DFT results

| Formula | Symmetry | System | Functional | Remark | Energy of formation [eV] |
|---|---|---|---|---|---|
| α-BLiO₂ | - | neutral O vacancy (4-fold site), 32-atom cell, from the pure elements | r2SCAN | doubtful: it includes the strain energy of another functional's geometry | 6.77 |
| Pb3ZrTi2O9 | Pm | neutral Pb vacancy (8-fold site), 30-atom cell, from the pure elements | LAK | doubtful: it includes the strain energy of another functional's geometry | 4.41 |
| Ge₃Si₃Sn | Imm2 | neutral Sn vacancy (next to 2 Ge and 2 Si), 28-atom cell, from the pure elements | LDA | - | 2.74 |
| MoNbS₄ | Pmma | neutral Nb vacancy, 24-atom cell, from the pure elements | PET-MAD-S 1.6 (machine-learned potential) | doubtful: it includes the strain energy of another functional's geometry | 6.99 |